DFT results

crystal	symmetry	case	method	remark	result
trigonal TaTiC(11$\bar{2}$0)	P3m1	thickness t = 7.6 Å	GGA-PBEsol	-	average nearest-neighbor distance 2.067 angstrom; film thickness measured between the outermost atomic centers 5.988 angstrom; shortest interatomic contact 2.022 angstrom
ordered GaSe$_{0.625}$Te$_{0.25}$S$_{0.125}$	-	isolated sheet	r2SCAN meta-GGA	-	average nearest-neighbor distance 2.454 angstrom; thickness excluding van der Waals radii 5.346 angstrom; lattice parameter a 3.836 angstrom; cell parameter along the b axis 13.20 angstrom; average distance between S and its 3 nearest neighbours 2.370 angstrom; average distance between Te and its 3 nearest neighbours 2.641 angstrom
C54 TiSi2	Fddd	(010) surface, 4.1 Å film	GGA-PBE	-	average nearest-neighbor distance 2.486 angstrom; film thickness measured between the outermost atomic centers 3.093 angstrom; shortest interatomic contact 2.458 angstrom
trigonal ordered CdSe$_{0.5}$Te$_{0.5}$(11$\bar{2}$0)	P3m1	thickness t = 4.5 Å	r2SCAN meta-GGA	-	average nearest-neighbor distance 2.633 angstrom; film thickness measured between the outermost atomic centers 2.997 angstrom; shortest interatomic contact 2.584 angstrom
MnP-type NiSi(100)	-	thickness t = 10.4 Å	GGA-PBE	-	average nearest-neighbor distance 2.285 angstrom; film thickness measured between the outermost atomic centers 9.434 angstrom; shortest interatomic contact 2.244 angstrom
orthorhombic SnHfO$_{4}$(100)	Cmmm	thickness t = 10.3 Å	GGA-PBE	-	average nearest-neighbor distance 2.037 angstrom; film thickness measured between the outermost atomic centers 9.395 angstrom; shortest interatomic contact 1.971 angstrom
orthorhombic ordered Hf$_{0.5}$Zr$_{0.5}$O$_{2}$(010)	Pmmn	thickness t = 5.4 Å	GGA-PBEsol	-	average nearest-neighbor distance 2.062 angstrom; film thickness measured between the outermost atomic centers 3.785 angstrom; shortest interatomic contact 2.030 angstrom
ScNbC2	R-3m	(11-20) surface, 4.8 Å film	GGA-PBEsol	-	average nearest-neighbor distance 2.159 angstrom; film thickness measured between the outermost atomic centers 3.132 angstrom; shortest interatomic contact 2.115 angstrom
Ba2LaNbO6	C2/m	(010) surface, 6.1 Å film	GGA-PBE	-	average nearest-neighbor distance 2.146 angstrom; film thickness measured between the outermost atomic centers 4.992 angstrom; shortest interatomic contact 1.842 angstrom
LaPtGe	I41md	(110) surface, 6.0 Å film	GGA-PBEsol	-	average nearest-neighbor distance 2.612 angstrom; film thickness measured between the outermost atomic centers 4.458 angstrom; shortest interatomic contact 2.427 angstrom
Cu5Zn	P-3m1	(10-10) surface, 6.6 Å film	GGA-PBEsol	-	average nearest-neighbor distance 2.470 angstrom; film thickness measured between the outermost atomic centers 5.606 angstrom; shortest interatomic contact 2.439 angstrom
monoclinic SnHfS$_{2}$Se$_{2}$	P2/m	isolated sheet, 1L	PBE+D3(BJ)	-	average nearest-neighbor distance 2.610 angstrom; thickness excluding van der Waals radii 3.251 angstrom; lattice parameter a 3.691 angstrom; cell parameter along the b axis 6.527 angstrom
orthorhombic SiP$_{2}$	Pbam	isolated sheet, 3 monolayers	PBE+D3(BJ)	-	average nearest-neighbor distance 2.259 angstrom; thickness excluding van der Waals radii 19.55 angstrom; average interlayer distance d 6.930 angstrom
orthorhombic Ga$_{2}$S$_{3}$(110)	Imm2	thickness t = 13.7 Å	DFT-LDA	-	average nearest-neighbor distance 2.231 angstrom; film thickness measured between the outermost atomic centers 12.78 angstrom; shortest interatomic contact 2.170 angstrom
LiCuHf2Se5	Cmcm	sheet, 2 layers	PBE+D3(BJ)	-	average nearest-neighbor distance 2.557 angstrom; thickness excluding van der Waals radii 11.75 angstrom; average interlayer distance d 6.335 angstrom
orthorhombic PtCoW$_{2}$P$_{2}$(100)	Pmn2$_{1}$	thickness t = 4.0 Å	GGA-PBE	-	average nearest-neighbor distance 2.360 angstrom; film thickness measured between the outermost atomic centers 2.735 angstrom; shortest interatomic contact 2.228 angstrom
monoclinic Sn$_{2}$TiS$_{6}$	C2/m	isolated sheet, 2 monolayers	PBE+D3(BJ)	-	average nearest-neighbor distance 2.499 angstrom; thickness excluding van der Waals radii 8.808 angstrom; average interlayer distance d 5.736 angstrom
zinc-blende ZnSe(110)	-	thickness t = 13.9 Å	GGA-PBEsol	-	average nearest-neighbor distance 2.410 angstrom; film thickness measured between the outermost atomic centers 12.31 angstrom; shortest interatomic contact 2.377 angstrom
monoclinic ordered MnSi$_{0.5}$Ge$_{0.5}$(100)	P2$_{1}$	thickness t = 4.6 Å	GGA-PBE	-	average nearest-neighbor distance 2.411 angstrom; film thickness measured between the outermost atomic centers 3.338 angstrom; shortest interatomic contact 2.365 angstrom
α-GaGeTe	-	isolated sheet, 2 monolayers	PBE+D3(BJ)	-	average nearest-neighbor distance 2.521 angstrom; thickness excluding van der Waals radii 19.80 angstrom; average interlayer distance d 11.54 angstrom
rock-salt TiC(001)	Fm$\bar{3}$m	thickness t = 12.9 Å	GGA-PBEsol	-	average nearest-neighbor distance 2.108 angstrom; film thickness measured between the outermost atomic centers 10.81 angstrom; shortest interatomic contact 2.062 angstrom
CaN2	I4/mmm	(100) surface, 5.3 Å film	GGA-PBEsol	-	average nearest-neighbor distance 1.616 angstrom; film thickness measured between the outermost atomic centers 3.781 angstrom; shortest interatomic contact 1.197 angstrom
monoclinic Ni$_{3}$Pt(100)	C2/m	thickness t = 4.2 Å	GGA-PBE	-	average nearest-neighbor distance 2.491 angstrom; film thickness measured between the outermost atomic centers 2.208 angstrom; shortest interatomic contact 2.464 angstrom
orthorhombic ordered Hf$_{0.5}$Zr$_{0.5}$Si(010)	Pmc2$_{1}$	thickness t = 5.2 Å	GGA-PBEsol	-	average nearest-neighbor distance 2.546 angstrom; film thickness measured between the outermost atomic centers 4.193 angstrom; shortest interatomic contact 2.408 angstrom
In3AlP2As2	Cm	(010) surface, 8.3 Å film	GGA-PBEsol	-	average nearest-neighbor distance 2.469 angstrom; film thickness measured between the outermost atomic centers 7.077 angstrom; shortest interatomic contact 2.336 angstrom
W3Mo2Si10	C2/m	(100) surface, 8.3 Å film	GGA-PBEsol	-	average nearest-neighbor distance 2.553 angstrom; film thickness measured between the outermost atomic centers 7.896 angstrom; shortest interatomic contact 2.514 angstrom
monoclinic TaFeO$_{4}$(001)	P2$_{1}$/c	thickness t = 10.2 Å	r2SCAN meta-GGA	not the ground state	average nearest-neighbor distance 1.916 angstrom; film thickness measured between the outermost atomic centers 9.273 angstrom; shortest interatomic contact 1.860 angstrom
hexagonal BP	P6$_{3}$/mmc	isolated sheet, 5 monolayers	rev-vdW-DF2	-	average nearest-neighbor distance 1.853 angstrom; thickness excluding van der Waals radii 14.30 angstrom; average interlayer distance d 3.574 angstrom
NaBi	P4/mmm	(110) surface, 4.8 Å film	GGA-PBEsol	-	average nearest-neighbor distance 3.198 angstrom; film thickness measured between the outermost atomic centers 2.657 angstrom; shortest interatomic contact 3.067 angstrom
trigonal In$_{2}$CO(11$\bar{2}$0)	P3m1	thickness t = 5.6 Å	GGA-PBE	-	average nearest-neighbor distance 2.160 angstrom; film thickness measured between the outermost atomic centers 4.120 angstrom; shortest interatomic contact 2.134 angstrom
HfMoN2	P-6m2	(11-20) surface, 4.5 Å film	GGA-PBE	-	average nearest-neighbor distance 2.047 angstrom; film thickness measured between the outermost atomic centers 3.004 angstrom; shortest interatomic contact 2.021 angstrom
monoclinic MgCaO$_{4}$(001)	P2$_{1}$/c	thickness t = 5.2 Å	GGA-PBEsol	-	average nearest-neighbor distance 1.722 angstrom; film thickness measured between the outermost atomic centers 3.453 angstrom; shortest interatomic contact 1.499 angstrom